Calculated properties

Sr₄CuZnW₂O₁₂ in #83 was studied in r2SCAN+U, where its ΔHf equals -2.60 eV per atom. Within r2SCAN+rVV10, Cs₂Ag₂PbBr₆ in #12 is found to have a ΔHf of -1.16 eV per atom. Sr₃Ni₄Zn₂ in #12 was studied in r²SCAN, where its ΔHf equals -0.12 eV per atom. RbNa₂PuBr₆ in #146 was studied in r2SCAN+rVV10, where its ΔHf equals -1.87 eV per atom. Within r²SCAN, Nb₅Ga in #65 is found to have a ΔHf of -0.15 eV per atom. Within r²SCAN, Sr₂GdPaO₆ in #225 is found to have a ΔHf of -3.42 eV per atom. C₁₄H₂₄N₆O₁₂S₂Zn in #2 was studied in r2SCAN+rVV10, where its ΔHf equals -0.57 eV per atom. NaCa₂ReO₆ in #14 was studied in r²SCAN, where its ΔHf equals -2.52 eV per atom. Within r²SCAN, TiGa₂ in #141 is found to have a ΔHf of -0.48 eV per atom. Within r²SCAN, Hf₃CoGe₃ in #12 is found to have a ΔHf of -0.66 eV per atom. Within r²SCAN, Sc₄Ni₃Ru in #123 is found to have a ΔHf of -0.52 eV per atom. tetragonal BiCoO3 in P4mm was studied in r2SCAN+U, where its ΔHf equals -1.27 eV per atom. Within r²SCAN, LiNbRuSn in #216 is found to have a ΔHf of -0.43 eV per atom. Within r²SCAN, Rb3CmO4 in P2/c is found to have a ΔHf of -1.96 eV per atom. Within r2SCAN+rVV10, C2H8Cl3CuN in P-1 is found to have a ΔHf of -0.47 eV per atom. 2H-LiTaS₂ was studied in r²SCAN, where its ΔHf equals -1.45 eV per atom. Mg₂IrAu in #123 was studied in r²SCAN, where its ΔHf equals -0.48 eV per atom. Within r²SCAN, NaSrScF₆ in #163 is found to have a ΔHf of -3.96 eV per atom. Mo₂Ni₃Pt₄ in #12 was studied in r²SCAN, where its ΔHf equals -0.24 eV per atom. C14H19NO3 in Cc was studied in r2SCAN+rVV10, where its ΔHf equals -0.25 eV per atom. IrPd3Al4 in R3 was studied in r²SCAN, where its ΔHf equals -0.91 eV per atom. Cs₂AgPuI₆ in #12 was studied in r2SCAN+rVV10, where its ΔHf equals -1.38 eV per atom. Within r²SCAN, ordered Hf₀.₇₅Ti₀.₂₅C in #65 is found to have a ΔHf of -1.02 eV per atom. Sr₂La₂Cu₃FeO₁₀ in #55 was studied in r2SCAN+U, where its ΔHf equals -2.31 eV per atom. RbMgRuBr₆ in #149 was studied in r2SCAN+rVV10, where its ΔHf equals -1.16 eV per atom. Ca₃MgO₄ in #47 was studied in r²SCAN, where its ΔHf equals -3.07 eV per atom. Zr6MnAg in I4/mmm was studied in r²SCAN, where its ΔHf equals 0.04 eV per atom. Y₃C₂ in #166 was studied in r2SCAN+rVV10, where its ΔHf equals -0.43 eV per atom. Within r²SCAN, SrLaAu10 in Pmmm is found to have a ΔHf of -0.49 eV per atom. Within r²SCAN, Ca₃Cu₃(PO₄)₄ in #14 is found to have a ΔHf of -2.42 eV per atom. Within r²SCAN, Na₂YBiS₄ in #10 is found to have a ΔHf of -1.51 eV per atom. Ba₂BiMgO₆ in #225 was studied in r²SCAN, where its ΔHf equals -2.18 eV per atom.